An N atom (bonded to 2 C and Sn; N-C 1.44 to 1.45 Å, N-Sn 2.07 Å) of intact adsorbed Sn(NMe2)4 on (-111)-oriented monoclinic HfO2 after surface hydroxylation (2.3 × 10¹⁴ terminal and 2.3 × 10¹⁴ bridging OH groups/cm²) (areal coverage of 0.76 per square nanometer) was studied in HSE06 ΔSCF on r2SCAN+rVV10 geometries (remark: not checked against measurements; at best metastable, as a reacted form is lower), where its nitrogen 1s binding energy minus that of nitrogen bonded to 2 carbon atoms and one tin atom in gaseous Sn(NMe2)4 equals -0.56 eV.